TiTa3O8 (P2/m)
functional: vdW-DF2
net spin moment: 0.06 μB per atom

Cs2Fe2Ta4O13 (C2/m)
functional: PBE+U
net spin moment: 0.38 μB per atom

VSSe (P-6m2), +2% biaxial strain in the (0001) plane, other dimensions held
functional: DFT-LDA
net spin moment: 0.20 μB per atom

CsHgFeF$_{6}$ (Imma, no. 74)
functional: PBE+U
net spin moment: 0.00 μB per atom